Calculated properties

Calculations on zinc indium telluride in P-42m with r2SCAN+rVV10 yield an elastic shear modulus of 18.2 GPa, a tensile modulus of 46.5 GPa, a transverse contraction ratio of 0.28, a ρ_calc of 5.71 g/cm^3, a bulk modulus of 34.6 GPa and a universal anisotropy of 0.89. Measurements on ZnIn2Te4 (thiogallate, I-4) find a density of 5.82 g/cm³. With DFT-r2SCAN, we obtain for ThCrB4 in Pbam an elastic shear modulus of 188 GPa, a tensile modulus of 436 GPa, a transverse contraction ratio of 0.16, a ρ_calc of 8.43 g/cm^3, a bulk modulus of 214 GPa and a universal anisotropy of 0.25. With r2SCAN+rVV10, we obtain for RaHfS3 in Pm-3m an elastic shear modulus of 50.5 GPa, a tensile modulus of 126 GPa, a transverse contraction ratio of 0.25, a ρ_calc of 6.64 g/cm^3, a bulk modulus of 83.7 GPa and a universal anisotropy of 0.19. Calculations on La3Zn2Al3 in Cmcm with DFT-r2SCAN yield an elastic shear modulus of 36.6 GPa, a tensile modulus of 89.4 GPa, a transverse contraction ratio of 0.22, a ρ_calc of 5.30 g/cm^3, a bulk modulus of 53.5 GPa and a universal anisotropy of 0.43. With DFT-r2SCAN, we obtain for La4In3Sn in Pmm2 an elastic shear modulus of 27.1 GPa, a tensile modulus of 69.1 GPa, a transverse contraction ratio of 0.27, a ρ_calc of 6.41 g/cm^3, a bulk modulus of 51.1 GPa and a universal anisotropy of 0.80. Calculations on Ba3P2Se8 in P2_1/c with r2SCAN+rVV10 yield an elastic shear modulus of 15.7 GPa, a tensile modulus of 40.6 GPa, a transverse contraction ratio of 0.30, a ρ_calc of 4.83 g/cm^3, a bulk modulus of 33.2 GPa and a universal anisotropy of 0.36. With DFT-r2SCAN, we obtain for DyWB4 in Pbam an elastic shear modulus of 208 GPa, a tensile modulus of 481 GPa, a transverse contraction ratio of 0.15, a ρ_calc of 10.2 g/cm^3, a bulk modulus of 232 GPa and a universal anisotropy of 0.04. Calculations on Mn3Rh4Sn in I4/mmm with DFT-r2SCAN yield an elastic shear modulus of 90.2 GPa, a tensile modulus of 231 GPa, a transverse contraction ratio of 0.28, a ρ_calc of 9.85 g/cm^3, a bulk modulus of 176 GPa and a universal anisotropy of 0.25. Calculations on Sr8AuGa2 in C2/m with DFT-r2SCAN yield an elastic shear modulus of 11.4 GPa, a tensile modulus of 28.7 GPa, a transverse contraction ratio of 0.26, a ρ_calc of 4.13 g/cm^3, a bulk modulus of 19.1 GPa and a universal anisotropy of 0.99. Calculations on C10H14B2CdCl4N2O4 in P-1 with r2SCAN+rVV10 yield an elastic shear modulus of 8.0 GPa, a tensile modulus of 21.4 GPa, a transverse contraction ratio of 0.33, a ρ_calc of 2.07 g/cm^3, a bulk modulus of 16.7 GPa and a universal anisotropy of 7.9. With DFT-r2SCAN, we obtain for Pd3Ga2S2 in R-3m an elastic shear modulus of 28.5 GPa, a tensile modulus of 76.8 GPa, a transverse contraction ratio of 0.35, a ρ_calc of 7.27 g/cm^3, a bulk modulus of 84.6 GPa and a universal anisotropy of 0.79. With DFT-r2SCAN, we obtain for ordered PtGe0.75Si0.25 in Pm an elastic shear modulus of 63.6 GPa, a tensile modulus of 169 GPa, a transverse contraction ratio of 0.33, a ρ_calc of 13.2 g/cm^3, a bulk modulus of 164 GPa and a universal anisotropy of 0.30.